Simulation summary

DFT-HSE06 run on rhombohedral Lu2AsTe (R-3m) finished: formation energy = -1.57 eV/atom
DFT-PBEsol run on monoclinic silver calcium bromide (AgCa2Br5) (C2/c) finished: mean electron effective mass = 0.31 m_e
DFT (LDA) run on tetragonal scandium gold antimonide (ScAu2Sb) (I4/mmm) finished: volume = 18.8 Å³/atom
DFT (LDA) run on Hf2AgIn (P4/mmm) finished: formation energy = -0.15 eV/atom
r²SCAN+rVV10 run on trigonal TaWS2Se2 (P3m1) finished: formation energy = -0.91 eV/atom
rMS-RPBEl run on hexagonal Ti3W3Ge2Si (P-62m) finished: density of states within about 0.2 eV of the Fermi level = 0.801 states/eV per atom
rVV10 run on trigonal Mg2Al2S3Te2 (P-3m1), at 1.5 GPa finished: volume = 23.7 Å³/atom
DFT-r2SCAN run on tetragonal Mg4La2AlInO2 (I4/mmm) finished: volume = 20.5 Å³/atom
DFT-PBEsol run on rhombohedral Sr2CuO2Cl (R-3m) finished: elastic constant C33 = 84.68 GPa, elastic constant C44 = 17.21 GPa, Poisson's ratio (Hill average) = 0.340, longitudinal speed of sound in a polycrystal = 4.502 km/s, transverse speed of sound in a polycrystal = 2.215 km/s, elastic Debye temperature = 268.9 K
DFT-r2SCAN run on monoclinic Ca3AlGa2Si2NbO14 (C2) finished: formation energy = -3.00 eV/atom
DFT-PBEsol run on trigonal GaBP2 (P3m1) finished: bulk modulus = 112 GPa
DFT-r2SCAN run on orthorhombic Ca2SnO4 (dicalcium stannate) (Pbam), at 6 GPa finished: static dielectric constant = 10.6
DFT-r2SCAN run on orthorhombic Ga2PAs (Pmn2_1) finished: volume = 21.5 Å³/atom
DFT-PBEsol run on rhombohedral barium strontium telluride (BaSrTe2) (R-3m), uniaxial strain ∥ [11-20]: +3%, transverse dimensions constant finished: static dielectric constant = 12.8
DFT-r2SCAN run on BaF2 (P-62m) finished: lattice constant a = 6.813 Å, lattice constant c = 3.975 Å, density = 5.466 g/cm³, mean distance to the nearest neighbour = 2.664 Å; vs measured: BaF2 (cubic, Fm-3m): density 4.83 g/cm³ (298 K)
DFT-PBEsol run on cubic intermetallic ScZrRuFe (F-43m) finished: lowest optical phonon at the zone centre (negative if imaginary) = 183.1 cm⁻¹
BEEF-vdW run on Hg2SeTe (P3m1) finished: lowest optical phonon at the zone centre (negative if imaginary) = 13.98 cm⁻¹
DFT-PBEsol run on tetragonal KLi2SbS4 (I-42m) finished: volume = 23.3 Å³/atom
GAM run on tetragonal yttrium gallium aluminum nitride (YGa2AlN4) (I-4), cell parameters taken from ScGa2AlN4 finished: mean electronic relative permittivity = 5.705, long-wavelength refractive index (mean over directions) = 2.388, birefringence (extraordinary less ordinary index) = 0.028
PET-OMAD-S (machine-learned potential) run on tetragonal indium gallium nitride (InGaN2) (P-4m2) finished: shear modulus (Hill average) = 70.09 GPa, Young's modulus (Hill average) = 182.3 GPa, highest zone-centre vibration of the computed cell = 607.7 cm⁻¹, energy of mixing from GaN and InN in the F-43m structure = 43.61 meV/atom, Poisson's ratio (Hill average) = 0.300, longitudinal speed of sound in a polycrystal = 6.093 km/s
DFT (LDA) run on orthorhombic copper germanium selenide (Imm2) finished: density of states within about 0.4 eV of the Fermi level = 0.206 states/eV per atom
SevenNet-l3i5 (machine-learned potential) run on trigonal intermetallic ZnAgCu (P3m1) finished: formation energy = 0.00 eV/atom
DFT-PBEsol run on RbKLi2Se2 (P4mm), +3% biaxial strain in the (110) plane (remark: without LO-TO splitting) finished: highest zone-center phonon frequency = 353 cm-1
HSE06+BSE run on α-quartz silicon(IV) oxide finished: binding energy of the lowest direct exciton = 1.289 eV, refractive index at 589 nm with excitons = 1.577; vs measured: exciton binding energy 0.6 eV (α-quartz, single crystal, approximate, absorption edge minus first exciton peak), refractive index 1.553 (quartz, at 589.3 nm, 293 K)